Computed values

[SevenNet-l3i5 (machine-learned potential)] body-centered cubic strontium: elastic constant C11 = 8.17 GPa, elastic constant C12 = 15.74 GPa, elastic constant C44 = 14.25 GPa
[DFT-PBEsol] AsILuRb (R3m), under 4 GPa: lattice constant a = 4.124 Å, lattice constant c = 24.10 Å, density = 6.488 g/cm³, mean distance to the nearest neighbour = 2.933 Å
[DFT-PBE] Fe3MoO12Sr4 (P4/mmm) (remark: doubtful: it includes the strain energy of another functional's geometry): formation energy = -2.16 eV per atom
[DFT-PBE] Br2Cd3Cl2F2 (Fmmm), +1% strain along the [001] axis, no transverse cell relaxation: mean distance to the nearest neighbour = 2.410 Å, shortest distance from F to its first shell of neighbours = 2.155 Å, longest distance from F to its first shell of neighbours = 2.155 Å